DFT results

Hf$_3$TeSe$_2$S$_3$, isolated sheet by PBE (remark: doubtful: it includes the strain energy of another functional's geometry) → energy of mixing from HfSeS and HfTeS as such sheets 0.682 meV/atom